DFT results

| compound | space group | functional | compression modulus [GPa] |
|---|---|---|---|
| hexagonal ZrNi₂Hg₃ | P6/mmm, #191 | PET-OMat-S (machine-learned potential) | 111 |